Computed values

Compound, Symmetry, Case, Method, Remark, Result
Pd₃Cu₂Ge, #65, -, MACE-MPA-0 (machine-learned potential), -, lowest optical phonon at the zone centre (negative if imaginary) 83.93 cm⁻¹
Sr₆Si₂N, #225, -, PET-OMAD-S (machine-learned potential), -, shear modulus (Hill average) 27.29 GPa; Young's modulus (Hill average) 63.24 GPa; elastic constant C11 64.89 GPa; elastic constant C12 13.89 GPa; elastic constant C44 28.55 GPa; Poisson's ratio (Hill average) 0.159
SrNiAgSi2, F222, -, r2SCAN, -, lattice constant a 6.035 Å; lattice constant b 6.051 Å; lattice constant c 9.968 Å; density 5.663 g/cm³; mean distance to the nearest neighbour 2.625 Å; mean distance from Sr to its 16 nearest neighbours 3.271 Å
SnB2TiS6, R-3, -, PBEsol, -, lowest optical phonon at the zone centre (negative if imaginary) 42.13 cm⁻¹
Pb3CdSTe3, R3m, -, r2SCAN, -, mean electron effective mass 0.22 electron masses
NaZr2BiTe2, R-3m, at 3 GPa, rMS-RPBEl, -, volume 26.8 Å³ per atom
Sr₂AuAs, #225, -, r2SCAN, -, density 6.740 g/cm³; mean distance to the nearest neighbour 3.295 Å; lattice constant a 7.610 Å; mean distance from the As site to its 8 nearest neighbours 3.295 Å
Ti₃In, #139, -, r²SCAN+D3(BJ)-ATM, -, density of states within about 0.2 eV of the Fermi level 0.791 states/eV per atom; mean Fermi velocity 2.736 10⁵ m/s
Al₆P₅As, #115, -0.8% uniaxial strain along [001], HSE06, -, computed smallest direct gap 2.172 eV
Al₂Ga₂P₃As, #42, -, HSE06, -, highest zone-centre vibration of the computed cell 438.7 cm⁻¹
Na₃AlAsP, #12, -, PBEsol, doubtful, hole mass (harmonic mean over directions) 1.516 m_e
SrCaY₂Au₄Zn₄, #12, -1.2% biaxial strain in the (001) plane, HISS, -, "energy relative to the unstrained cell 2.090 meV/atom; mean in-plane stress, positive in tension -1.165 GPa"